First-principles data

crystal & symmetry & case & method & remark & result & expt. \\
\hline
tetragonal MoCuAl$_2$ & P4/mmm & indium-on-aluminum substitution (In$_{\mathrm{Al}}$), 6.25% In & PBEsol & doubtful & net spin moment of the cell 0.000 μB & - \\
triclinic Zr$_7$C$_2$N$_5$ & P$\bar{1}$ & neutral nitrogen-on-carbon antisite defect (N$_{\mathrm{C}}$), 28-atom cell & r2SCAN & - & mean outward shift of the defect site's first shell of neighbours 0.014 Å; largest shift of a host atom 0.026 Å & - \\
monoclinic Hf$_3$Ti$_2$TaN$_6$ & C2/m & - & PET-MAD-S 1.6 (machine-learned potential) & - & volume 10.8 Å³ per atom & - \\
orthorhombic Pb$_2$SeTe & Pmm2 & neutral tellurium vacancy (V$_{\mathrm{Te}}$), 32-atom cell, from the pure elements & PBEsol & - & formation energy 1.85 eV & - \\
trigonal scandium(III) selenide (Sc$_2$Se$_3$) & P$\bar{3}$m1 & nanosheet, 2 layers & SCAN+rVV10 & - & cleavage energy 0.21 J/m² & - \\
trigonal PtSnMoS$_6$ & P312 & - & HLE17 & doubtful: the gap is so narrow that the bands may be inverted & hole mass (harmonic mean over directions) 0.831 m_e & - \\
tetragonal Pd$_6$NiAg & P4/mmm & neutral palladium vacancy (V$_{\mathrm{Pd}}$) (next to 4 Ni and 8 Pd), 32-atom cell & r2SCAN & - & density of states within about 0.4 eV of the Fermi level 1.016 states/eV per atom; spin polarisation near the Fermi level -42.29 %; net spin moment of the cell 10.86 μB; largest spin moment on one atom 1.128 μB & - \\
orthorhombic CaCuO$_2$ & Cmmm & (110)-oriented surface, 18.9 Å film & r2SCAN+D3(BJ)-ATM & - & surface energy 1.51 J/m² & - \\
Ge4Si & C2/m & - & LAK & - & calculated band gap 0.95 eV & Ge0.8Si0.2 (alloy, Fd-3m): band gap 0.86 eV (single crystal) \\
Ti4WC4N & R-3m & neutral C vacancy (next to 3 Ti and 3 W), 40-atom cell, from the pure elements & MACE-MPA-0 (machine-learned potential) & - & formation energy 0.07 eV & - \\
monoclinic BiGaSe$_3$ & P2$_1$/m & (010)-oriented surface, 11.7 Å film & PBEsol & - & electron affinity 4.24 eV & - \\
L12 Fe$_3$Ge & - & - & PBEsol+DMFT & - & largest lasting moment of a d shell in the paramagnet 1.744 μB; largest instantaneous moment of a d shell 2.307 μB & - \\